{"formula": "tetragonal CuPd3Ca2Ge4", "sg": "P-4m2, #115", "xc": "DFT (r2SCAN)", "CIELAB lightness": 85, "CIELAB red-green coordinate a*": -2, "b* coordinate in CIELAB colour space": 18, "colour coordinate C* (CIELAB)": 18}
{"formula": "tetragonal CuNi4Sc5", "sg": "P4/mmm, #123", "xc": "DFT (r2SCAN)", "spectral width of the indefinite-permittivity range [eV]": 0.00, "average interband ε₂ between 800 and 2500 nm": 13}